Calculated properties

gaseous SiClBrI, name: bromochloroiodosilyl radical by binary-encounter-Bethe (BEB) theory on Hartree-Fock orbitals with an ωB97M-V threshold (remark: this method missed its lab check) → total electron-impact ionization cross section at the peak 14.8 Å²
zinc-blende SiC, vacant C site next to a P dopant on a Si site (VC–PSi), 3C polytype, charge 0, spin 1/2, about Cs symmetry, nucleus: C with 4 Si at 1.88 to 1.91 Å, 4.79 Å from the atom with the most spin, mean of 2 alike by DD-PBE0 on HSE06 geometries → A_iso(¹³C) 34.4 MHz, b(¹³C) (where A∥ = a + 2b) 2.79 MHz, N↑ − N↓ in the atom's Voronoi cell 0.033 electrons
amorphous gallium zinc oxide with an atomic Ga:Zn ratio of 1:1, O atom (bonded to 2 Ga and 1 Zn; 2.80 Å from the defect) at an O vacancy holding one H (charge -1; as H on metal; the missing O was bonded to 2 Ga and 1 Zn; nearest metals Ga at 1.9 Å, Zn at 2.1 Å, Ga at 2.6 Å, Zn at 3.0 Å and Zn at 3.1 Å) by HSE06 on r2SCAN geometries (remark: such values missed their lab check; a learned potential made the glass; metals trap two of the electrons) → ¹⁷O quadrupolar coupling constant C_Q 5.06 MHz
layered hexagonal (held flat) AlN with Sr on 12.5% of the cation sites and Ge on 12.5% of the cation sites, stress-free, one quasi-random Al36Sr6Ge6N48 cell by DFT (LDA) (remark: the same calculation in HSE06 missed its lab check) → computed VBM–CBM gap (counting any defect levels) 1.41 eV
Ni3Si (space group Pm-3m, #221), I in an interstitial position (I(i)), I on the Si site with the host atom pushed off it, p(I2) = 1 bar, assuming no compound formation by PBEsol on rescaled r2SCAN geometries (remark: not checked against measurements; the lowest interstitial has a host atom off its site, which may take a high barrier to reach; the whole cell distorts with the interstitial, so it may depend much on the cell's size; the small cell strains the interstitial, raising its energy) → log10 of the equilibrium concentration of dissolved I in atoms per host atom at 100 °C -103.0, log10 of the equilibrium concentration of dissolved I in atoms per host atom at 400 °C -58.7, log10 of the equilibrium concentration of dissolved I in atoms per host atom at 800 °C -38.1
gaseous KC3H9OSi, the monomer of K4(OSiMe3)4, from the solid, SG F-43c, 2 formula units in the primitive cell by rev-vdW-DF2 → μ 9.90 D, harmonic frequency of the softest vibrational mode 37 cm^-1
heavily doped InGaZnO4 (R3m) in which 1.4×10²¹ lutetium atoms per cm³ replace 11.1% of the zinc atoms, Ga and Zn on separate crystal planes, periodically arranged neutral dopants, cell fixed to the undoped r2SCAN one, spin-orbit interaction omitted by HSE06 on r2SCAN geometries (remark: this method missed its lab check) → computed change in Eg with doping (host-like valence edge to host-like conduction edge) 0.019 eV
amorphous HfO2 with a surface OH density of 6.7 nm⁻², Cl atom (bonded to Nb, and to Hf of the surface) of intact adsorbed NbCl5, surface concentration Γ = 0.84 nm⁻² by PBEsol ΔSCF on r2SCAN+rVV10 geometries (remark: its lab check passed, but had no case like this; one small patch, and a learned potential made the glass; a bond of the surface opens) → binding energy Eb of the chlorine 2p3/2 level with respect to the vacuum level of the surface without adsorbates (calibrated to one measured line) 203.17 eV